Calculated properties

9R-BaMnO3
functional: r2SCAN with the gap of HSE06, with independent particles
extinction coefficient k of the film at 365 nm: 0.02
film refractive index at 365 nm: 2.90

Fe5Ge (space group P-3m1)
functional: r2SCAN, with independent particles
extinction coefficient k of the film at 365 nm: 2.80
film refractive index at 365 nm: 2.64

Mn2Pd9Sb (space group P4/mmm)
functional: r2SCAN, with independent particles
extinction coefficient k of the film at 365 nm: 2.83
film refractive index at 365 nm: 1.94

La2BiTe5 (space group Amm2)
functional: r2SCAN+rVV10, with independent particles
extinction coefficient k of the film at 365 nm: 1.95
film refractive index at 365 nm: 2.60